DFT results

Formula, Symmetry, Theory, Remark, Result
Ag11In4Mg9, Cmmm, r²SCAN, -, minimum Mg–Ag interatomic distance 2.83 Å; distance between nearest silver atoms 2.88 Å; minimum Mg–In interatomic distance 2.91 Å
Cs3Sr2NpO6, C2/m, r²SCAN, -, me* at 5° from a 9.4 m0; electron effective mass along b 15 m0; electron effective mass at 5° from the normal to the ab plane 16 m0
AuInS3Zr, Cmcm, r²SCAN shifted to the HSE06 gap, -, refractive index along the a axis at 589 nm 3.54; refractive index nb at 589 nm 3.15; c-axis refractive index at 589 nm 3.44
I5In2Tl3, C2/m, r²SCAN+rVV10, -, Vzz at the In nucleus 0.183 ×10²¹ V/m²; asymmetry parameter of the electric field gradient at In 0.53; In quadrupolar coupling magnitude 3.42 MHz; position of the highest-frequency peak in the indium NQR spectrum 0.556 MHz
K2AuU2Se6, C2/m, r²SCAN+rVV10, -, largest spin magnetic moment in an atom-centered sphere 1.71 μ_B
AgAuSe2, P2_1/c, r²SCAN, -, bulk modulus B0 44 GPa
ZnCoO(PO4), P-1, HSE, -, theoretical lowest direct bandgap 2.73 eV
IK2O6Tb, Fm-3m, HSE, 4f levels left out, theoretical lowest direct bandgap 4.27 eV; theoretical band gap with SOC 4.23 eV; theoretical minimum direct band gap with spin-orbit coupling 4.27 eV
C6H6S5, P2_1/c, r²SCAN+rVV10, -, minimum C–H interatomic distance 1.09 Å; distance between nearest carbon atoms 1.36 Å; minimum C–S interatomic distance 1.65 Å
C6H5N2O6Rb, P21/c, r²SCAN+rVV10, -, number of 2p electrons per nitrogen atom in filled states 1.9; mean energy of the filled nitrogen 2p states measured from the valence band edge -7.92 eV; number of 1s electrons per hydrogen atom in filled states 0.6; mean energy of the filled hydrogen 1s states measured from the valence band edge -6.19 eV
BaFeKO3, Cmce, r²SCAN+U, -, number of 2p electrons per oxygen atom in filled states 5.3; mean energy of the filled oxygen 2p states measured from the valence band edge -1.82 eV
C17H20F2N4O3S, P1, r²SCAN+rVV10, -, elastic constant C44 17.9 GPa; elastic constant C55 6.0 GPa; elastic constant C66 9.3 GPa; elastic constant C14 0.6 GPa; elastic constant C15 -3.4 GPa; elastic constant C16 1.2 GPa
CsNS2O4F2 (cesium bis(fluorosulfonyl)imide), P2_1/c, r²SCAN shifted to the HSE06 gap, -, refractive index nb at 589 nm 1.53; refractive index at 589 nm nearly normal to the ab plane 1.54; principal refractive index at 589 nm (6° from a) 1.55
NaCN2H, Pbcm, r²SCAN, -, Vzz at the Na nucleus -0.37 ×10²¹ V/m²; asymmetry parameter of the electric field gradient at Na 0.12; Na quadrupolar coupling magnitude 0.931 MHz; position of the highest-frequency peak in the sodium NQR spectrum 0.467 MHz; Vzz at the C nucleus -4.14 ×10²¹ V/m²; asymmetry parameter of the electric field gradient at C 0.21
BeBiRbS3, P2_1/m, r²SCAN+rVV10, -, electron effective mass me* at 6° to [101] 0.41 m0; electron effective mass along b 0.89 m0; electron effective mass me* at 3° to [10−1] 6.6 m0
Sc5HfIn6, Immm, r²SCAN, -, D(EF) 0.52 per eV per atom
GaIn8La2, P4/mmm, r²SCAN, -, "L* value 88; color coordinate a* -1; b* 6; CIE 1976 a,b chroma 6"
Ba2Te3, P-1, r²SCAN+rVV10, -, CBM effective mass 0.28 m0
NPSe2Y4, P2/m, r²SCAN, -, Vzz at the P nucleus -0.48 ×10²¹ V/m²; asymmetry parameter of the electric field gradient at P 0.94; Vzz at the N nucleus -0.76 ×10²¹ V/m²; asymmetry parameter of the electric field gradient at N 0.39; N quadrupolar coupling magnitude 0.374 MHz; position of the highest-frequency peak in the nitrogen NQR spectrum 0.316 MHz
MnInF5, C2/c, r²SCAN+U, -, In quadrupolar coupling magnitude 178 MHz; position of the highest-frequency peak in the indium NQR spectrum 29.4 MHz
MnCr2TaO8, Cmmm, r²SCAN+U, -, number of 3d electrons per manganese atom in filled states 4.8; mean energy of the filled manganese 3d states measured from the valence band edge -4.77 eV; number of 3d electrons per chromium atom in filled states 4.0; mean energy of the filled chromium 3d states measured from the valence band edge -2.82 eV; number of 5d electrons per tantalum atom in filled states 2.3; mean energy of the filled tantalum 5d states measured from the valence band edge -4.97 eV
Sc3Cu2Ga4, C2/m, r²SCAN, -, D(EF) 0.46 per eV per atom
CCo2Ge2Sr2, C2/m, r²SCAN, -, D(EF) 0.47 per eV per atom
CuH12I4N4, C2/m, r²SCAN+U+rVV10, -, heat of formation -0.40 eV per atom